Calculations on RbNb(AsO₄)₂ (No. 12) with r²SCAN yield a mean electron effective mass of 1.20 m_e.
Calculations on ThRhBi (No. 216) with r2SCAN+rVV10 yield a mean electron effective mass of 0.28 m_e.
With r2SCAN+rVV10, we obtain for Rb₃LiSe₂ (No. 72) a mean electron effective mass of 0.32 m_e.
With r²SCAN, we obtain for Bi₃NF₆ (No. 57) a mean electron effective mass of 0.79 m_e.
With r²SCAN, we obtain for Rb2PbNb2O7 (Imm2) a mean electron effective mass of 1.50 m_e.
With r²SCAN, we obtain for Na₂CdPuS₄ (No. 10) a mean electron effective mass of 9.40 m_e.
Calculations on AuSCl₅ (No. 14) with r2SCAN+rVV10 yield a mean electron effective mass of 3.70 m_e.
Calculations on K2BeF4 (Pnma) with r²SCAN yield a mean electron effective mass of 0.57 m_e.